Calculated properties

DFT-r2SCAN predicts that monoclinic NaInSi2O6 (space group C2/c, No. 15) has an isochoric specific heat at 298 K of 0.583 J/(g K).
DFT-r2SCAN predicts that Ba3GaN3 (space group P63/m) has an isochoric specific heat at 298 K of 0.294 J/(g K).
DFT-r2SCAN gives BaF3 (space group Pmmn) an isochoric specific heat at 298 K of 0.475 J/(g K).
DFT-r2SCAN gives monoclinic Cs2HPO4·2H2O (space group P2_1/c, No. 14) an isochoric specific heat at 298 K of 0.499 J/(g K).
r2SCAN+U gives orthorhombic magnesium cobalt vanadium oxide (Mg14CoVO16) (space group Pmmm, No. 47) an isochoric specific heat at 298 K of 0.842 J/(g K).
r2SCAN+U predicts that monoclinic Y2NiB4O10 (space group P2_1/c, No. 14) has an isochoric specific heat at 298 K of 0.563 J/(g K).
r2SCAN+rVV10 gives rhombohedral RbLaSeS (space group R3m, No. 160) an isochoric specific heat at 298 K of 0.287 J/(g K).
DFT-r2SCAN gives In4Sn3O12 (space group P1) an isochoric specific heat at 298 K of 0.364 J/(g K).
DFT-r2SCAN gives Rh2(SO4)3 (space group R-3) an isochoric specific heat at 298 K of 0.536 J/(g K).
r2SCAN+rVV10 predicts that chalcopyrite silver gallium telluride has an isochoric specific heat at 298 K of 0.223 J/(g K).
r2SCAN+rVV10 gives monoclinic palladium selenite (PdSeO3) (space group P2_1/m, No. 11) an isochoric specific heat at 298 K of 0.400 J/(g K).
r2SCAN+rVV10 gives monoclinic Ge2SiSe4 (space group P2_1/c, No. 14) an isochoric specific heat at 298 K of 0.332 J/(g K).
DFT-r2SCAN gives O3-type sodium chromium disulfide an isochoric specific heat at 298 K of 0.645 J/(g K).
DFT-r2SCAN gives orthorhombic PbReO4Cl (space group Pmn2_1, No. 31) an isochoric specific heat at 298 K of 0.281 J/(g K).
r2SCAN+U predicts that Mg3CoO4 (space group Cmmm) has an isochoric specific heat at 298 K of 0.773 J/(g K).
DFT-r2SCAN predicts that orthorhombic calcium platinum oxide (CaPtO3) (space group Pnma, No. 62) has an isochoric specific heat at 298 K of 0.341 J/(g K).